DFT results

Ir₂Si₃ [P6₃/mmc], wavelength: 633, thickness: 10 by r2SCAN -> b* (yellowness/blueness) 3, C* 4, flat-surface solar absorptance 43 %, visible light transmission (VLT) at 10 nm film thickness 33 %, hyperbolic bandwidth 0.00 eV, polarization contrast in reflectance at 633 nm 10 points
TlMgBO₃ [P2₁3] by r2SCAN -> V/N 13.8 Å³ per atom
Ba₂SnSbN [R3m] by HSE06 with spin-orbit coupling -> proportion of Rashba-type spin texture at the VB edge calculated with HSE06 0.00 %
Si2(CN2)N2 [C2] by r2SCAN+rVV10 -> net magnetization 0.00 Bohr magnetons per atom